DFT results

At the HSE06 level, bromine incorporated on the phosphorus sublattice (next to 3 Hf and 3 Zr) in Zr3HfSb2P2 (P3m1) (site fraction 1/8) shows a DOS near E_F (about ±0.4 eV) of 0.238 states/eV per atom.
According to HSE06, CuAu-type IrNb has a DOS near E_F (about ±0.4 eV) of 0.681 states/eV per atom.
At the r2SCAN level, Ga substituting for Si in SrRhGeSi2 (I4mm) (1 in 10) shows a DOS near E_F (about ±0.4 eV) of 0.373 states/eV per atom.
According to HSE06, silver incorporated on the gold sublattice in AuBa2 (P-3m1) (site fraction 1/9) has a DOS near E_F (about ±0.4 eV) of 0.732 states/eV per atom.
At the HISS level, a neutral nitrogen monovacancy (next to 1 Al and 3 Ga) in Al3GaN3As (P3m1) (supercell of 32 atoms) shows a DOS near E_F (about ±0.4 eV) of 0.096 states/eV per atom.
At the HISS level, V substituting for Ti (8-fold site) in Ti5Si3 (P63/mcm) (1 in 30) shows a DOS near E_F (about ±0.4 eV) of 0.370 states/eV per atom.
According to LDA, W3NbS6Se2 (Imm2) (remark: doubtful) has a DOS near E_F (about ±0.4 eV) of 0.272 states/eV per atom.
According to HSE12, NbNiB2 (Pnma) has a DOS near E_F (about ±0.4 eV) of 0.233 states/eV per atom.
At the r²SCAN+SOC level, Ga2Au4Mg2Sr3 (P-3m1) shows a DOS near E_F (about ±0.4 eV) of 0.487 states/eV per atom.
At the HSE12s level, Zn7Ta6 (R-3m) shows a DOS near E_F (about ±0.4 eV) of 0.394 states/eV per atom.
At the HSE12s level, magnesium incorporated on the zinc sublattice in ZnLaC (C2/m) (site fraction 1/8) shows a DOS near E_F (about ±0.4 eV) of 0.570 states/eV per atom.
According to LDA, hafnium incorporated on the zirconium sublattice in TaZrC2 (R-3m) (site fraction 1/8) has a DOS near E_F (about ±0.4 eV) of 0.273 states/eV per atom.
According to PBEsol, Fe6IrGa (R-3m) has a DOS near E_F (about ±0.4 eV) of 0.857 states/eV per atom, a degree of spin polarisation around E_F of -16.79 % and a highest spin moment of any atom of 2.473 Bohr magnetons.
At the r2SCAN level, Ir substituting for Ta (6-fold site) in Ta3B2 (P4/mbm) (1 in 18) shows a DOS near E_F (about ±0.4 eV) of 0.266 states/eV per atom.
At the LDA level, antimony incorporated on the selenium sublattice (next to 1 Ta and 2 W) in a sheet of WTaS2Se2 (site fraction 1/12) shows a DOS near E_F (about ±0.4 eV) of 0.446 states/eV per atom.
According to r2SCAN, TiPdZn2 (F-43m) has a DOS near E_F (about ±0.4 eV) of 0.459 states/eV per atom.
At the r²SCAN+SOC level, Ag substituting for Mg in MgRhZn (I4mm) (1 in 9) shows a DOS near E_F (about ±0.4 eV) of 0.284 states/eV per atom.
According to r2SCAN, a neutral bismuth monovacancy in BiSnIn (P3m1) (supercell of 27 atoms) has a DOS near E_F (about ±0.4 eV) of 0.496 states/eV per atom.
According to HSE06, GaAlCo2 (Fm-3m) has a DOS near E_F (about ±0.4 eV) of 0.277 states/eV per atom.
According to r2SCAN, zinc incorporated on the platinum sublattice in Ni2PtMn (I-4m2) (site fraction 1/8) has a DOS near E_F (about ±0.4 eV) of 0.883 states/eV per atom, a degree of spin polarisation around E_F of -42.88 %, a total magnetic moment per cell of 9.666 Bohr magnetons and a highest spin moment of any atom of 3.840 Bohr magnetons.
According to HSE06, neutral interstitial gallium in Al4GaAg3Sr2 (P-4m2) (supercell of 30 atoms) has a DOS near E_F (about ±0.4 eV) of 0.342 states/eV per atom.
According to r2SCAN, MnFe2Pt2Ni5 (C2/m) has a DOS near E_F (about ±0.4 eV) of 0.581 states/eV per atom, a degree of spin polarisation around E_F of -46.53 % and a highest spin moment of any atom of 3.655 Bohr magnetons.
At the r2SCAN level, TaMo5Mn2Ru4 (I4mm) shows a DOS near E_F (about ±0.4 eV) of 1.069 states/eV per atom.
At the r2SCAN level, indium incorporated on the zinc sublattice in AlGaZn2Ca (I-4m2) (site fraction 1/10) shows a DOS near E_F (about ±0.4 eV) of 0.304 states/eV per atom.